- MnCr2S4 (C2/m): r²SCAN shifted to the HSE06 gap theoretical absorption onset relative to the band gap 0.33 eV, direct absorption onset at α = 10 μm⁻¹ 2.40 eV, 589 nm absorption coefficient due to k-conserving transitions 0.38 per μm, ideal solar conversion efficiency of a 0.5 micron thick PV cell without phonon-assisted absorption 16.7 %
- H5 Mn1 Zn2 (Imm2): r²SCAN shifted to the HSE06 gap theoretical absorption onset relative to the band gap 0.37 eV, direct absorption onset at α = 10 μm⁻¹ 4.24 eV, 589 nm absorption coefficient due to k-conserving transitions 0.00 per μm, ideal solar conversion efficiency of a 0.5 micron thick PV cell without phonon-assisted absorption 5.5 %